Formula  Space group  Case  Functional  Energy of formation [eV per atom]
Sr₂Mg₄CuAu  #12  2/2 SL  PBEsol  -0.29